| Formula | Symmetry | Case | Method | Remark | Result |
|---|---|---|---|---|---|
| gas-phase dissociative ionization e⁻ + HNEtMe → NEtMe⁺ (rearranged) + H + 2 e⁻ | - | parent molecule: ethylmethylamine | PBE0-D3(BJ)//ωB97X-D3(BJ) | - | thermochemical threshold energy at 0 K 9.05 eV |
| the reaction AlCl3* → AlCl2* + Cl* on Cu(111) | - | - | RPBE//rev-vdW-DF2 | this method puts whole depositions too far uphill | reaction energy (each species adsorbed separately) 0.16 eV |
| Ag | Fm-3m | Mg on Ag's site at the top of the slip by 1/6[11-2] on (111) | RPBE on r2SCAN geometries | not checked against measurements | segregation energy (on the site nearest the fault plane, negative if bound) -0.001 eV |
| dicobalt hexacarbonyl tert-butylacetylene adsorbed on hydroxylated anatase TiO2(001), with 4.7 terminal OH per nm² | - | coverage 0.78 per nm², intact | ωB97M-V//r2SCAN+rVV10 | not checked against measurements; the real surface's reconstruction is left out | adsorption energy (negative if bound) -1.15 eV |
| polar orthorhombic (Pca21) ZrO2 with Sc on 6.25% of the cation sites and compensating vacancies on 1.56% of the O sites | - | (111) film at +3% biaxial strain, one quasi-random Zr30Sc2O63 cell, uniform polarization reversal with oxygen crossing the cation planes, through Pbcm | DFT (r2SCAN) | not checked against measurements; the polar phase is strongly distorted | switching barrier 170.8 meV per formula unit; energy of the reversed state relative to the start, with the dopants left in place -4.5 meV per formula unit; spontaneous polarization (half the charge switched along c) 79.3 μC/cm² |
| VAl3(103) | #139 | outer planes as cut: Al/Al/Al/V at depths of 0.0/0.6/1.1/1.7 Å, axes: 3.8 × 3.8 × 8.3 Å | r2SCAN+rVV10//rev-vdW-DF2 | not checked against measurements | work function 3.91 eV |
| NiI2* on Al/Ni-terminated NiAl(110) | - | - | r2SCAN+rVV10//rev-vdW-DF2 | the same calculation in rev-vdW-DF2 missed its lab check | adsorption energy (negative if bound) -3.41 eV; formation energy (against Ni(s), HI(g) and H2(g)) -2.83 eV |
| clean Ru(0001) surface after uptake of 5.3 F atoms/nm² | - | reaction 1/2 F2(g) → F(surface), 0.76 nm² cell | rev-vdW-DF2//r2SCAN+rVV10 | r2SCAN+rVV10 missed its lab check | mean reaction energy (from zero up to this coverage) -3.07 eV; mean reaction energy (from 4.0 per nm² up to this coverage) -2.99 eV |